Simulation summary

- an O vacancy near the interface of SiO2 on 4H-SiC(11-20), 3.0 Å into the amorphous SiO2 from interface 2, at a site bonded to 2 Si: HSE06 (remark: one site in one model; shallow levels aren't counted) stable charge state in the p-type limit (E_F at the top of the 4H-SiC valence band) 2 e, most stable charge state when E_F lies at the CBM of 4H-SiC 0.00 e